| crystal | space group | theory | remark | theoretical band gap [eV] |
|---|---|---|---|---|
| Ba4GaSb4 | P42/nmc, tetragonal | HSE06 | - | 0.00 |
| NiTiF6 | R-3 | HSE06 | - | 5.09 |
| RbRu2(P2O7)2 | P-1, triclinic | HSE06 | - | 1.09 |
| MgNiIrSn | I-4m2, tetragonal | r2SCAN | - | 0.00 |
| Mg9Fe3Al8Si12O48 | P1 | r2SCAN+U | - | 3.37 |
| In5Br4Cl | R-3m | HSE06 | - | 1.56 |
| LaSc | Cmcm, orthorhombic | r2SCAN | - | 0.00 |
| half-Heusler ErPtSb | - | HSE06 | 4f levels left out | 0.67 |
| CsCuHgSe2 | Cmme, orthorhombic | HSE06 | - | 2.13 |
| barium zinc tungstate | Fm-3m, cubic | HSE06 | - | 4.51 |
| Ag3O | P21/m, monoclinic | r2SCAN | - | 0.00 |
| Zr2Co3 | Cmce, orthorhombic | r2SCAN | - | 0.00 |
| YPd4Au3 | Pmma, orthorhombic | HSE06 | - | 0.00 |
| Rb2TlNpS4 | P2/m, monoclinic | r2SCAN+rVV10 | - | 0.48 |
| Rb3KCr2Cl9 | P-3m1, trigonal | HSE06 | - | 0.55 |
| Ca2Pd3P3 | Immm, orthorhombic | r2SCAN | - | 0.00 |
| Li3PuAs2 | P-3m1, trigonal | r2SCAN | - | 0.00 |
| ordered VW0.5Mo2.5 | I4/mmm, tetragonal | r2SCAN | - | 0.00 |
| Rb2MgSnF6 | Fm-3m | HSE06 | - | 5.44 |
| Tl3InAt4 | I4/mmm | r2SCAN+rVV10 | - | 1.11 |
| Li4FeH6 | Im-3m | HSE06 | - | 3.90 |
| K3AuS2 | R-3c, rhombohedral | HSE06 | - | 3.58 |
| NaBa4Mn2O9 | P321, trigonal | HSE06 | - | 0.21 |
| La2Rh2Ge3 | Cmcm, orthorhombic | HSE06 | - | 0.00 |
| Sr2Ir3AgGa4 | P-4m2, tetragonal | r2SCAN | - | 0.00 |
| FePtCu2 | Pmm2, orthorhombic | HSE06 | - | 0.00 |
| Pd2NiSi | Cmcm, orthorhombic | HSE06 | - | 0.00 |
| VMn3Ir12 | P4/mmm, tetragonal | r2SCAN | - | 0.00 |
| AgPd2F11 | Ibam, orthorhombic | r2SCAN+rVV10 | - | 0.24 |
| FrSiH3 | Pnma | HSE06 | - | 2.89 |
| PbNiCo3O8 | C2/m, monoclinic | HSE06 | - | 1.26 |
| NaGdOSe | I-4m2, tetragonal | HSE06 | - | 2.60 |